Calculated properties

1. P42/nmc-phase ZrO2 whose cation sites are 6.25% Y and whose O sites are 1.56% vacant, the vacancies compensating the dopant, epitaxially strained to the (111) plane of the polar phase at 0% biaxial strain, in its own lowest-energy orientation, single Zr30Y2O63 SQS: HSE06 on r²SCAN+rVV10 geometries (remark: not checked against measurements) calculated band gap Eg (counting any defect levels) 5.67 eV
2. Si (silicon), substitutional B impurity next to a substitutional Al impurity (B_Si–Al_Si), charge -1, spin 1/2, about C3v symmetry, nucleus: Si with 4 Si at 2.36 to 2.40 Å, 3.61 Å from the atom with the most spin, mean of 3 alike: DD-PBE0 on HSE06 geometries (remark: probably depends on the cell's size; the isotropic part lacks core polarization) Si-29 contact hyperfine constant -16.9 MHz, axial component b of the ²⁹Si hyperfine tensor (A∥ = a + 2b) -5.77 MHz
3. single S atom on freestanding graphene with one O-substituted nanopore (six-carbon ring removed, all 6 rim C atoms replaced), saddle-point configuration for penetration: r²SCAN+rVV10 (remark: within the noise) harmonic wavenumber of the guest with the sheet held still (3rd highest mode, negative if imaginary) -52 cm-1
4. amorphous HfO2 with 6.7 OH per 100 Å² of surface, MoCl5 adsorbed on a full inhibitor layer of acetic acid (bound by AcOH + OH* → C2H3O2* + H2O; 6.7 per nm²), 1.19 nm² slab cell, gas phase at 10 Pa: transition-state theory on r²SCAN+rVV10 (remark: not checked against measurements; one patch of a glass that a learned potential made; with estimated vibrations) lg θeq for molecular adsorption at 400 °C, with no reactions considered -5.2
5. C substituting for Si at the Σ11 (113)[1-10] symmetric tilt grain boundary in fluorite NiSi2, substituting on the most open Si site, one solute atom per 0.72 nm²: DFT-r2SCAN (remark: not checked against measurements; the solute relaxes over 1 Å off that site) solute segregation energy, referenced to a substitutional site in bulk NiSi2 (negative values favour segregation) -1.91 eV
6. pseudomorphic Ni on bare TiN(100): rev-vdW-DF2 (remark: the same calculation in r2SCAN+rVV10 missed its lab check on wetting) incremental formation energy per atom of layer 1 vs. unstrained bulk metal (negative values indicate wetting) 1.05 eV, energy per atom to add ML 2, referenced to strain-free bulk metal -0.02 eV, energy per atom to add ML 3, referenced to strain-free bulk metal 0.00 eV, Δγ = (EML/sub − E_sub − N E_bulk)/A 1.89 J m⁻²
7. Mn impurity in the coherent twin boundary (Σ3 [1-10](111) symmetric tilt) of FCC Cu, solute coverage 1.51 atoms/nm²: DFT-PBEsol (remark: the same calculation in r2SCAN missed its lab check; the solute's site lies off the boundary plane) min. E_seg, E(most stable segregation site) − E(most stable site in bulk Cu) 0.02 eV
8. RuO(tmm) adsorbed on Ru(10-15), tmm: trimethylenemethane: RPBE//rev-vdW-DF2 (remark: the same calculation in rev-vdW-DF2 missed its lab check) formation energy relative to Ru(s), CH4(g), H2O(g) and H2(g) 3.51 eV
9. isolated system of one neutral titanium atom and one neutral silver atom, for the lowest-energy unrestricted determinant found: scalar-relativistic r²SCAN net number of unpaired electrons at 0.6 Å 3, net number of unpaired electrons at 0.7 Å 3, net number of unpaired electrons at 0.8 Å 3, net number of unpaired electrons at 0.9 Å 3, net number of unpaired electrons at 1 Å 3, net number of unpaired electrons at 1.1 Å 3
10. reaction MoH2Cp2* → MoH2(Cp)* + (Cp)* on Mo(110) precovered with 1.1 (Cp) per nm², surface cell area 1.75 nm²: harmonic transition-state theory on optB88-vdW//rev-vdW-DF2 (remark: the same calculation in rev-vdW-DF2 missed its lab check on clean surfaces' barriers; it may split as it lands; the barrier may be far too high, as the path may not begin at the reactant's lowest pose; may be too fast, as any rise to the separated fragments isn't counted) log10(kf/s⁻¹) at 200 °C 8.2, log10(kf/s⁻¹) at 300 °C 9.1, log10(kf/s⁻¹) at 400 °C 9.7
11. the gas-phase dissociative electron attachment e⁻ + PtF6 → PtF5 + F⁻: r²SCAN-D4//ωB97X-D3(BJ) (remark: not checked against measurements) reaction threshold energy from thermochemistry at 0 K -0.47 eV
12. Ir (space group Fm-3m), in shear on (111) along [-1-12], other stresses relaxed: DFT-r2SCAN (remark: past the first instability in r2SCAN) bond length d of the most stretched Ir–Ir pair at a shear strain of 17.5% 2.897 angstrom, bond length d of the most stretched Ir–Ir pair at a shear strain of 19.1% 2.921 angstrom, bond length d of the most stretched Ir–Ir pair at a shear strain of 21% 2.950 angstrom, bond length d of the most stretched Ir–Ir pair at a shear strain of 24.5% 3.005 angstrom
13. single oxygen vacancy near the interface between (100)-oriented orthorhombic Hf0.5Zr0.5O2 and the amorphous SiO2 beneath it, 0.3 Å into the orthorhombic Hf0.5Zr0.5O2 from interface 2, at a site bonded to 1 Hf + 1 Si + 1 Zr: HISS (remark: one site in one model; the same calculation in HSE06 missed its lab check) effective Hubbard correlation energy U of the defect at charge -1 0.44 eV
14. gas-phase dissociative ionization e⁻ + VO(OMe)2 → V(OMe)2 + O⁺ + 2 e⁻: ωB97M-V//ωB97X-D3(BJ) (remark: not checked against measurements) reaction threshold energy from thermochemistry at 0 K 19.52 eV
15. isolated system of one neutral hydrogen atom and one neutral iodine atom, head-on impact, CM-frame energies, lowest electronic state obtained: scalar-relativistic r²SCAN (remark: not checked against measurements) turning-point distance for a collision energy of 1000 eV 0.2083 angstrom, turning-point distance for a collision energy of 3000 eV 0.1112 angstrom
16. the gas-phase reaction GaCl2(NEt2) → GaHCl2 + EtN=CHMe: ωB97M(2)//PBE0-D3(BJ) (remark: not checked against measurements) ΔH_rxn at 298 K 114.4 kJ mol⁻¹
17. 180° polarization domain wall on the (010) plane of orthorhombic ZrO2 (space group No. 29, Pca2_1), tetragonal motif and polar-layer registry both preserved, strains εaa = 0% and εbb = -3% transverse to the polarization: r²SCAN+rVV10 (remark: not checked against measurements) calculated band gap Eg (of a single domain, on the supercell's k-mesh) 4.33 eV, calculated band gap Eg (with the walls, on the supercell's k-mesh) 4.25 eV, VBM shift relative to a single domain 0.12 eV, conduction band edge relative to a single domain's 0.04 eV
18. alpha-Al2O3 (space group R-3c), interstitial N, charge +2, spin 1/2, about C1 symmetry, nucleus: O with 4 Al at 1.87 to 1.93 Å, 2.28 Å from the atom with the most spin: DFT-HSE06 (remark: a lower, rearranged state exists) oxygen-17 hyperfine interaction tensor eigenvalue closest to zero -4.41 MHz, ¹⁷O HFC principal value Aii (second largest in magnitude) -4.67 MHz, largest-magnitude principal value of the ¹⁷O hyperfine tensor -23.4 MHz, core correction A1c to the ¹⁷O Fermi-contact hyperfine coupling 4.66 MHz
19. Si40C44H60 model of a-SiC:H at 42 at% H, reaction Si-H + H2O → Si-OH + H2 of one molecule with one Si-H bond, for a single 1.49 Å bond chosen for its low-energy transition state, bond lengths at the attacked atom Si–H 1.49 Å and Si–C 1.85, 1.93 and 1.97 Å, departing H bound to 1 Si: rev-vdW-DF2 on r²SCAN+rVV10 geometries (remark: barely checked against measurements; the glass is a bond-switching model; probably about 0.2 eV too low, to judge by coupled cluster on molecules) barrier height ΔE‡ relative to the infinitely separated molecule and glass 1.19 eV, energy barrier relative to the most stable pre-reaction complex at the bond 1.35 eV
20. abstraction ZrCl4(g) + H(g) → ZrCl3(g) + HCl(g): transition-state theory with Eckart tunneling on PBE0-D3(BJ)//ωB97X-D3(BJ) (remark: not checked against measurements) log10 k at 100 °C (high-pressure limit, k in cm³ molecule⁻¹ s⁻¹) -16.1, log10 k at 200 °C (high-pressure limit, k in cm³ molecule⁻¹ s⁻¹) -14.7, log10 k at 300 °C (high-pressure limit, k in cm³ molecule⁻¹ s⁻¹) -13.8, log10 k at 400 °C (high-pressure limit, k in cm³ molecule⁻¹ s⁻¹) -13.2
21. an isolated pair of neutral Na and Au atoms, lowest electronic state found, relative to the separate atoms: scalar-relativistic Hartree-Fock (remark: not checked against measurements) pair interaction energy at an interatomic distance of 2 Å 0.907 eV, pair interaction energy at an interatomic distance of 2.2 Å -0.256 eV
22. wurtzite AlN with Be on 8.33% of the cation sites and Hf on 8.33% of the cation sites, stress-free, one quasi-random Al40Be4Hf4N48 cell: DFT-r2SCAN ε11^S (static, ⊥ c) 8.76, static relative permittivity εr along c at constant strain 14.42
23. the second transition state in the aqueous cleavage of the Ge-O bond of Ge(OH)3-OSiH3 (a cluster model of SiGe's oxide) by NH2OH (by its O), 3 further explicit waters, etchant at 1 mol/L, associative path; at this point: Ge-O breaks and H transfer: ωB97M-V/SMD//B3LYP-D4 bond order (Wiberg) of the Ge–O linkage to the departing fragment 0.24, charge of the central Ge in Knizia's intrinsic atomic orbital scheme 1.73 e, intrinsic atomic orbital (IAO) charge of the departing oxygen -0.91 e
24. peroxide-type STH defect (q = +2) in a-InGaZnO4 (270 K/ps quench), on atoms within a few Å of an O site at the top of the valence band, originally bonded to Zn at 1.94 Å, Zn at 1.99 Å, Zn at 2.00 Å, In at 2.22 Å, Fermi level at the conduction band minimum, against the perfect film: DFT-r2SCAN (remark: a learned potential made the glass; not checked against measurements, and a related check on crystals missed; one site in one model; the holes would rather be in the valence band) E^f (q = +2) 2.98 eV
25. 2×1 reconstruction of the Si0.5Ge0.5 (100) surface terminated with one hydrogen per dimerized atom, reaction Si-H* + SiHCl3 → Si-Cl* + SiH2Cl2, 1.22 nm² supercell: ωB97M-V//r²SCAN+rVV10 (remark: r2SCAN+rVV10 missed its lab check on barriers; one random arrangement of the alloy) reaction barrier from the adsorbed state 1.69 eV, transition-state energy referenced to the reactants at infinite separation 1.29 eV
26. P replacing Al at the coincidence interface of RhAl(110) with O-terminated α-quartz SiO2(0001), most energetically favourable site, 1 impurity atom per 1.25 nm², cell matching 10:6, misorientation 0°, strain on SiO2 0.9%/-1.1%: DFT-r2SCAN (remark: an idealized interface, with no sites tried inside the SiO2; the partner has distorted) nearest O neighbor distance of the P solute 1.64 angstrom, Bader charge of the P solute 0.74 e, V_Voronoi of the P solute 12.4 Å³
27. CH2C(CH2)N adsorbed on Ni/Si-terminated NiSi(111) precovered with 13.0 Si per nm², 1.16 nm² cell: r²SCAN+rVV10//rev-vdW-DF2 (remark: the same calculation in rev-vdW-DF2 missed its lab check on clean surfaces; the surface itself rearranges) E_ads − E_ads(clean surface), positive if weaker 0.66 eV
28. aqueous cleavage of the Si-Si bond of SiF-Si under the dimer of a nine-atom cage cut from Si(100) and capped with H (a cluster model of silicon) by F⁻, extra explicit waters: 3, etchant: 1 M, mechanism: associative: r²SCAN-D4/SMD//B3LYP-D4 (remark: this method missed its lab check) reactant-complex free energy at 25 °C, referenced to the free reactants 28.3 kJ mol⁻¹, relative free energy ΔG of the adduct IM1 at 25 °C (separated reactants taken as zero) 16.8 kJ mol⁻¹, second-intermediate free energy referenced to the free reactants (bond broken, entering group bonded to the centre, 25 °C) 54.5 kJ mol⁻¹, Gibbs energy at 25 °C of the third reaction intermediate (bond broken, new group bonded to the center) minus that of the separated reactants 56.7 kJ mol⁻¹, G_rel of the 4th TS (H transfer, 25 °C, zero at separated reactants) 51.4 kJ mol⁻¹, ΔG(separated reactants → product complex) at 25 °C -78.9 kJ mol⁻¹
29. gas-phase dissociative ionization e⁻ + MoO2EtCl → MoO2Cl + C2H5⁺ + 2 e⁻: r²SCAN-D4//ωB97X-D3(BJ) (remark: not checked against measurements) reaction threshold energy from thermochemistry at 0 K 11.06 eV
30. zircon-type hafnium silicate, vacancy on the Si sublattice next to a vacancy on the O sublattice (V_Si–V_O), charge -2, atom: O with 2 Hf at 1.96 Å, 1.8 Å from the defect: PBEsol ΔSCF on r²SCAN geometries (remark: such values missed their lab check) EB(O 1s) − EB(O 1s, perfect crystal) -2.52 eV
31. Mo(NH3)F4* decomposition to Mo(NH3)F3* + F* over Mo/N-terminated β-Mo2N(001): optB88-vdW//rev-vdW-DF2 (remark: this method puts whole depositions too far uphill) reaction energy with each species adsorbed separately 0.29 eV
32. amorphous HfF4, ligand transfer F* + AlCl(CH3)2 → Cl* + AlF(CH3)2, which hands Cl to a top Hf atom (originally bonded to 6 F), 1.39 nm² cell: r²SCAN+rVV10 (remark: a ligand has nearly transferred in the adsorbed state; one site of one small amorphous model) zero-point energy correction to the activation barrier, relative to the adsorbed state -0.02 eV, zero-point correction to the adsorption energy before reaction 0.07 eV